DFT results

Crystal, Space group, Case, Functional, Remark, Highest zone-center phonon frequency [cm⁻¹]
LuLi₂GaS₄, I-4, -, PET-OMat-S (machine-learned potential), without LO-TO splitting, 342
Cd₂Hg₂ZnSe₅, R3m, -, PET-OMat-S (machine-learned potential), without LO-TO splitting, 204
RbK₂H₂F, I4/mmm, -, PBEsol, without LO-TO splitting, 737
HfZr3B4, Cm, -, PET-OMAD-S (machine-learned potential), without LO-TO splitting, 628
CaMgTe2, R-3m, -, r2SCAN, without LO-TO splitting, 247
NbCoSi, P-62m, -, MACE-MPA-0 (machine-learned potential), without LO-TO splitting, 412
Mo₃Rh₂Pt, P-6m2, -, HSE06, without LO-TO splitting, 219
MnCo5P, P4/mmm, -, r2SCAN, doubtful; without LO-TO splitting, 371
K₂H₆GeO₆, R-3, -, PBEsol, without LO-TO splitting, 3280
NaAuF₆, R-3, -, SevenNet-0+D3(BJ) (machine-learned potential), without LO-TO splitting, 566
CdIn₂SiN₄, I-42m, at 15 GPa, LDA, without LO-TO splitting, 880
IrCuAl₃, I4mm, -, PBEsol, without LO-TO splitting, 367
FrRb₃I₄, Cmmm, lattice parameters set to FrK₃I₄ values, r²SCAN+D3(BJ)-ATM, without LO-TO splitting, 102
AuCuGa₂O₄, P-6m2, at 16 GPa, PBEsol, without LO-TO splitting, 803
Nb4ZrS9Te, P3m1, -, rVV10, without LO-TO splitting, 368
Hf₂NbSe₂Te₄, P3m1, uniaxially strained by +0.5% along [11-20], r²SCAN+D3(BJ), without LO-TO splitting, 250
YZr2Ni2, I4/mmm, -, HSE06, without LO-TO splitting, 260
MgY₃C, Pm-3m, -, HISS+SOC, without LO-TO splitting, 282
MgZn₄SeTe₄, R3m, at 4 GPa, r2SCAN, without LO-TO splitting, 326
Sc3AuIn2Al3, P-62m, -, PET-OMAD-S (machine-learned potential), without LO-TO splitting, 317
LiPF6, Fm-3m, -, HSE06, without LO-TO splitting, 837
AlBP₂, Pmn2₁, uniaxially strained by +0.75% along [100], PBEsol, without LO-TO splitting, 683
Sc₂ZnTiO₆, R-3, -, SevenNet-0 (machine-learned potential), without LO-TO splitting, 678
Sc₂B, R-3m, lattice parameters set to Y₂B values, PBEsol, without LO-TO splitting, 468
LaLiSTe, R-3m, "+1.5% biaxial strain in the (10-10) plane, other dimensions held", HSE12s, without LO-TO splitting, 302
LiH₂I, P2₁/m, -, HSE06+D3, doubtful; without LO-TO splitting, 4309
ScGaAl, Pmma, -, HSE06, without LO-TO splitting, 421
Sr₂SnPbSi, Pm, -, r2SCAN, without LO-TO splitting, 283
ordered GaP₀.₂As₀.₈, I-4m2, "(001) plane strained biaxially by +1.6%, remaining dimensions unchanged", GFN1-xTB (tight binding), without LO-TO splitting, 299
KRb₃Sr₄Bi₄, I4mm, -, HSE06, without LO-TO splitting, 144
PbGe3, R-3m, -, MACE-MPA-0 (machine-learned potential), without LO-TO splitting, 248
YMn2Ga2C, P4/mmm, -2% uniaxial strain along [100], r2SCAN, without LO-TO splitting, 584